Computed values

When the gas-phase ligand exchange Ru(EtCp)(dmpd) + Al(CH3)3 → Ru(dmpd)(CH3) + Al(EtCp)(CH3)2 (dmpd: 2,4-dimethylpentadienyl) is calculated with r²SCAN-D4//ωB97X-D3(BJ) (remark: not checked against measurements), the ΔH$_{TS}$ (298 K, singlet, step 1 of 2, vs. separated reactants) is 111.3 kJ mol⁻¹.